Calculated properties

Crystal; Space group; Method; Result
rhombohedral MgZr₂H₆; R3̄m, #166; PBEsol; ΔE_f -0.55 eV per atom
rhombohedral NiCu₃Ga₄Al₄; R3̄m, #166; r2SCAN; "hyperbolic bandwidth 0.00 eV; C* 21; L* value 75; a* 17; b* (yellowness/blueness) -12; minimum plasma energy over polarizations 7.11 eV"